| crystal | functional | remark | activation energy (Ea) relative to the adsorbed reactant state [eV] | transition-state energy relative to the gas-phase reactant [eV] |
|---|---|---|---|---|
| SiF3I(ads) → SiF3(ads) + I(ads) on clean Si-terminated ZrSi2(021), axes c < a < b | r2SCAN+rVV10//rev-vdW-DF2 | the same calculation in rev-vdW-DF2 missed its lab check; the saddle is mainly another motion than the bond's breaking | 0.09 | -0.28 |